Task: estimate the DFT-PBEsol result for Ag replacing Cu (Ag_Cu) (site 1 of 2) in orthorhombic Cu3GaHf2 (Fmmm, orthorhombic) (doped with 8.33% silver).
Answer: density of states N(E) averaged over approximately E_F ± 0.4 eV 0.643 states/eV per atom

Q: What does DFT (LDA) give for Ge replacing Se (Ge_Se) in stannite-type copper cadmium tin selenide (1 of 16 replaced) (remark: doubtful: it includes the strain energy of another functional's geometry)?
A: The substitution energy is 1.90 eV.

Q: What does DFT-HSE06 give for orthorhombic Al2B3In3P8 (P222, orthorhombic)?
A: The theoretical band gap is 1.25 eV.

Q: What does r2SCAN+rVV10 give for a neutral missing Se atom (v_Se) in hexagonal MoSe2Te4W2 (P-6m2, hexagonal) (36-atom simulation cell) (remark: doubtful: the moment doesn't fit the electron count, so bands are partly filled on this k-mesh)?
A: The net spin magnetization integrated over the cell is 0.505 μB and the maximum local spin moment is 0.202 μB.